Simulation summary

* Rb$_{2}$K$_{2}$RuO$_{4}$ [C2/m]: r²SCAN C46 0.7 GPa